Simulation summary

The band of the Si-O stretch of OH bonded to Si (mixed with the motion of the slab's own bonds; 2 modes per cell) at the reacting site before the step O-HfBr3* + H → O-HfBr2* + HBr (earlier: HfBr4 binds at O-H and loses Br as HBr) on SiO2(101) (α-cristobalite, 4.9 single silanols/nm²) (slab model with a cell area of 1.6 nm²) was studied in r²SCAN+rVV10 (remark: not checked against measurements), where its infrared intensity (per cell, field normal to the surface) equals 36 km/mol.

The band of the in-plane vibration of H bonded to three Mo (mixed with the up-and-down vibration of H bonded to three Mo; 2 modes per cell) at the reacting site after the step SiH4 → SiH3* + H* on clean Mo(110) (slab model with a cell area of 1.1 nm²) was studied in r²SCAN+rVV10 (remark: not checked against measurements; the product may have lower forms), where its infrared intensity (per cell, field normal to the surface) equals 0.1 km/mol.